{"compound": "CoCl3", "space_group": "C2/m", "system": "ultrathin sheet, 2 layers", "method": "rVV10", "ionization potential [eV]": 6.72}
{"compound": "CoPTe", "space_group": "P213", "system": "(001) surface, 11.5 Å film", "method": "r²SCAN", "CBM depth below vacuum [eV]": 4.65}
{"compound": "Mo3S2SeTe3", "space_group": "Cm", "system": "iron-on-molybdenum substitution (next to 1 S, 2 Se and 3 Te), 1 in 15", "method": "HSEsol", "cell spin magnetic moment [Bohr magnetons]": 2, "max. atomic spin moment m_s [Bohr magnetons]": 2.981}
{"compound": "IrIn3", "space_group": "P4_2/mnm", "system": "germanium-on-indium substitution (8-fold site), 1 in 24", "method": "r2SCAN+SOC", "remark": "doubtful: it includes the strain energy of another functional's geometry", "substitutional energy [eV]": 0.93}
{"compound": "Co2Pd2Ni5", "space_group": "C2/m", "system": "(1 0 0)-oriented surface, 15.4 Å film", "method": "r²SCAN", "net spin moment [μB per atom]": 0.93}
{"compound": "VO2(R)", "method": "PBEsol+DMFT", "largest lasting magnetic moment of any d shell in the paramagnetic regime [Bohr magnetons]": 0.640, "maximum short-time (τ = 0) d-shell moment [Bohr magnetons]": 1.572, "quasiparticle mass enhancement 1/Z": 1.986}
{"compound": "Ba5Se4Te", "space_group": "Immm", "system": "(100) surface, 9.4 Å film", "method": "HSE06", "theoretical band-gap energy [eV]": 2.62}
{"compound": "Sc4CNO2", "space_group": "I4/mmm", "system": "(1 0 0)-oriented surface, 6.7 Å film", "method": "vdW-DF-C09", "remark": "doubtful: it includes the strain energy of another functional's geometry", "surface energy σ [J/m^2]": 1.58}
{"compound": "CaO2", "space_group": "Immm", "method": "PBEsol", "atomic volume [Å3/atom]": 12.5}
{"compound": "Ag3TeSe4", "space_group": "Pmn21", "system": "(110) surface, 11.0 Å film", "method": "r2SCAN+SOC", "remark": "doubtful: it includes the strain energy of another functional's geometry", "surface energy σ [J/m^2]": 0.08}
{"compound": "TaTi2O6", "space_group": "P-31m", "system": "(11-20)-oriented surface, 5.0 Å film", "method": "PBEsol+SOC", "remark": "doubtful: it includes the strain energy of another functional's geometry", "surface energy σ [J/m^2]": 1.02}
{"compound": "VFeF6", "space_group": "R-3", "method": "r²SCAN", "max. atomic spin moment m_s [Bohr magnetons]": 4.099}